1. h-boron nitride (space group P6₃/mmc), C substitutional on N paired with a N vacancy (C_N–V_N), at the measured lattice, charge +1, spin 1/2, about Cs symmetry, nucleus: N with 3 B at 1.41 to 1.47 Å, 2.48 Å from the atom with the most spin: HSE isotropic ¹⁴N hyperfine coupling a 1.63 MHz, axial ¹⁴N hyperfine coupling b (A∥ = a + 2b) 2.37 MHz, quadrupole coupling eQVzz/h of ¹⁴N -0.73 MHz, field-gradient asymmetry η 0.60, net spin on the atom (in its Voronoi cell) 0.043 electrons, net s spin on the atom (in its PAW sphere) 0.001 electrons
2. GaN (gallium nitride), K substitutional on Ga (K_Ga), charge -1, spin 1/2, about Cs symmetry, nucleus: N with 4 Ga at 1.93 to 1.96 Å, 2.81 Å from the atom with the most spin, mean of 2 alike: PBEsol on HSE06 geometries isotropic ¹⁴N hyperfine coupling a 3.19 MHz, axial ¹⁴N hyperfine coupling b (A∥ = a + 2b) 2.48 MHz, quadrupole coupling eQVzz/h of ¹⁴N -0.27 MHz, net spin on the atom (in its Voronoi cell) 0.045 electrons
3. AlN (aluminum nitride), Li substitutional on Al paired with a Si substitutional on Al (Li_Al–Si_Al), charge 0, spin 1/2, about C1 symmetry, nucleus: N with 4 Al at 1.89 to 1.91 Å, 2.89 Å from the atom with the most spin: HSE isotropic ¹⁴N hyperfine coupling a 3.44 MHz, axial ¹⁴N hyperfine coupling b (A∥ = a + 2b) 2.44 MHz, quadrupole coupling eQVzz/h of ¹⁴N 0.21 MHz, field-gradient asymmetry η 0.53, net spin on the atom (in its Voronoi cell) 0.042 electrons, net s spin on the atom (in its PAW sphere) 0.002 electrons